{"compound": "niobium dioxide", "space_group": "I4_1/a", "system": "at 600 K", "method": "r²SCAN", "grain-interior phonon thermal conductivity parallel to a at 100 nm grain size [W/mK]": 3.3, "lattice contribution to the thermal conductivity along b within one grain of size 100 nm [W/mK]": 3.3, "κL ∥ c (within one 100 nm grain) [W/mK]": 4.3}
{"compound": "CrO7P2", "space_group": "P2_1", "method": "r2SCAN+U and HSE06", "electronic dielectric constant": 3.63, "vibrational part of the static dielectric constant": 6.58, "refraction index": 1.90, "birefringence Δn": 0.252, "reflectivity below the band gap": 0.097, "electronic contribution to the polarizability [Å³ per formula unit]": 13.8}
{"compound": "LaOSbZn", "space_group": "P4/nmm", "method": "r²SCAN", "F_vib including zero-point energy at 50 K [meV atom⁻¹]": 31, "F_vib including zero-point energy at 100 K [meV atom⁻¹]": 26, "F_vib including zero-point energy at 200 K [meV atom⁻¹]": 5, "F_vib including zero-point energy at 298 K [meV atom⁻¹]": -27, "F_vib including zero-point energy at 600 K [meV atom⁻¹]": -167, "F_vib including zero-point energy at 1000 K [meV atom⁻¹]": -412}
{"compound": "Pd4Sb4Zr3", "space_group": "I-42m", "method": "r²SCAN", "remark": "signs depend on the cell's orientation", "r41 (ionic) [pm/V]": -0.56, "r63 (ionic) [pm/V]": -0.56}
{"compound": "Cd2SeTe3Zn2", "space_group": "C2", "method": "r2SCAN + SOC", "S (undoped, τ ∝ 1/DOS, 600 K) [uV/K]": -960, "S (undoped, τ ∝ 1/DOS, 900 K) [uV/K]": -641}
{"compound": "Dy2O3", "space_group": "Ia-3", "system": "holes", "method": "HSE", "(S²σ/τ)_max at T = 300 K [×10¹⁰ W/(m K² s)]": 18, "(S²σ/τ)_max at T = 600 K [×10¹⁰ W/(m K² s)]": 21, "(S²σ/τ)_max at T = 900 K [×10¹⁰ W/(m K² s)]": 22}
{"compound": "HfNiSi", "space_group": "Pnma", "method": "r²SCAN", "square root of the a-axis mean-square displacement of Si at 298 K [Å]": 0.062, "RMS atomic displacement (Si, b axis, 298 K) [Å]": 0.059, "r.m.s. amplitude of thermal vibration of Si along the c-axis at T = 298 K [Å]": 0.069}
{"compound": "MoSe6W2", "space_group": "P3m1", "method": "r2SCAN+rVV10", "formation enthalpy [eV/atom]": -0.65}